DFT results

## Cd$_{7}$S$_{5}$SeTe (R3m)
LDA results
remark: doubtful: it includes the strain energy of another functional's geometry
formation energy per atom: -0.55 eV atom⁻¹

## KHfCl3 (P63/mmc)
PBEsol results
remark: doubtful
mean density of states in a window of roughly ±0.2 eV centred on E$_{F}$: 0.374 states/eV per atom

## tin mercury sulfide (SnHg$_{3}$S$_{4}$) (P$\bar{4}$3m), +1% (001) biaxial strain
CAM-B3LYP+SOC results
calculated lowest direct band-gap energy E$_{dir}$: 4.101 eV

## intermetallic CrPt$_{2}$In (P4/mmm), +2.4% (001) biaxial strain
r2SCAN results
strain perpendicular to the (001) plane: -2.928 %

## Zr$_{3}$S$_{2}$Se$_{2}$Te$_{2}$ (P$\bar{3}$m1), P$\bar{3}$m1-type order, 17% pairs of dissimilar atoms
r²SCAN+D3(BJ) results
mean density of states in a window of roughly ±0.4 eV centred on E$_{F}$: 0.239 states/eV per atom
energy relative to the P3m1 ordering with 33% unlike pairs: 1.717 meV atom⁻¹

## La$_{4}$Zr$_{3}$TiBi$_{2}$Sb$_{2}$ (C2)
PET-OMat-S (machine-learned potential) results
compression modulus: 66 GPa

## SnGe7Se4Te4 (Pm)
HSE06 results
calculated bandgap: 0.86 eV

## ZrSnSSe$_{3}$ (Cm), +0.8% (100) biaxial strain
r²SCAN+D3(BJ) results
mean density of states in a window of roughly ±0.2 eV centred on E$_{F}$: 0.145 states/eV per atom
total energy per atom referenced to zero strain: 1.211 meV atom⁻¹
mean in-plane normal stress in the tension-positive convention: 0.923 GPa